Calculated properties

RPBE//r2SCAN+rVV10 gives the etch step (*O)2Si(OH)2 + HBr(g) → (*O)2SiBr(OH) + H2O(g) (HBr replacing OH) on α-quartz SiO2(0001) with 9.7 geminal silanols per nm² (1.44 nm² cell) (remark: not checked against measurements) an adsorption energy before reaction (negative if bound) of 0.10 eV, a reaction energy (from the separated reactants to the separated products) of 0.59 eV, a reaction energy (from the separated reactants to the adsorbed products, before desorption) of 0.72 eV and a desorption energy of the gaseous product of -0.13 eV.
r2SCAN with semicore states predicts that a Zn atom (bonded to 4 O at 1.91 to 2.08 Å) in gallium zinc oxide (amorphous, 1 Ga per 1 Zn) (defect-free, quenched sample 1) (remark: such values missed their lab check; a learned potential made the glass) has a quadrupole coupling C_Q of ⁶⁷Zn of -26.1 MHz.